Simulation summary

crystal & space group & functional & result \\
\hline
C12H16Br2CuN2O3 & P-1 & r2SCAN+rVV10 & field gradient Vzz (Cu) -12.3 ×10²¹ V/m²; field gradient's asymmetry (Cu) 0.36; quadrupole coupling size (Cu) 65.2 MHz; highest NQR line (Cu) 33.3 MHz \\
tetragonal ordered ZnGa$_{0.5}$Al$_{0.5}$ & P4/mmm & DFT (r2SCAN) & field gradient Vzz (Zn) 0.82 ×10²¹ V/m²; field gradient's asymmetry (Zn) 0.05; quadrupole coupling size (Zn) 2.43 MHz; highest NQR line (Zn) 0.729 MHz; field gradient Vzz (Ga) 2.11 ×10²¹ V/m²; field gradient's asymmetry (Ga) 0.00 \\
cubic Sr$_2$ZrSnO$_6$ & Fm-3m & DFT (r2SCAN) & field gradient Vzz (Sr) 0.00 ×10²¹ V/m²; field gradient Vzz (Zr) 0.00 ×10²¹ V/m²; field gradient Vzz (Sn) 0.00 ×10²¹ V/m²; field gradient Vzz (O) 3.37 ×10²¹ V/m²; field gradient's asymmetry (O) 0.00; quadrupole coupling size (O) 2.09 MHz \\
orthorhombic Ca$_2$MgIr$_2$Al & Ibam & DFT (r2SCAN) & field gradient Vzz (Ca) 0.78 ×10²¹ V/m²; field gradient's asymmetry (Ca) 0.25; quadrupole coupling size (Ca) 0.767 MHz; highest NQR line (Ca) 0.163 MHz; field gradient Vzz (Mg) -0.29 ×10²¹ V/m²; field gradient's asymmetry (Mg) 0.81 \\
KCeAuS3 & Cmcm & r2SCAN+rVV10 & field gradient Vzz (K) -0.60 ×10²¹ V/m²; field gradient's asymmetry (K) 0.29; quadrupole coupling size (K) 0.871 MHz; highest NQR line (K) 0.442 MHz; field gradient Vzz (Ce) 8.39 ×10²¹ V/m²; field gradient's asymmetry (Ce) 0.22 \\
vergasovaite (Cu$_3$MoO$_5$(SO$_4$)) & - & r2SCAN+U & field gradient Vzz (Mo) 4.33 ×10²¹ V/m²; field gradient's asymmetry (Mo) 0.94; quadrupole coupling size (Mo) 2.30 MHz; highest NQR line (Mo) 0.614 MHz; field gradient Vzz (S) -0.34 ×10²¹ V/m²; field gradient's asymmetry (S) 0.60 \\
V3RhN & Pm-3m & DFT (r2SCAN) & field gradient Vzz (V) -7.29 ×10²¹ V/m²; field gradient's asymmetry (V) 0.14; quadrupole coupling size (V) 9.17 MHz; highest NQR line (V) 1.96 MHz; field gradient Vzz (Rh) 0.57 ×10²¹ V/m²; field gradient's asymmetry (Rh) 0.00 \\
YHf2Rh2 & I4/mmm & DFT (r2SCAN) & field gradient Vzz (Y) 2.53 ×10²¹ V/m²; field gradient's asymmetry (Y) 0.00; field gradient Vzz (Hf) 18.1 ×10²¹ V/m²; field gradient's asymmetry (Hf) 0.00; quadrupole coupling size (Hf) 1475 MHz; highest NQR line (Hf) 316 MHz \\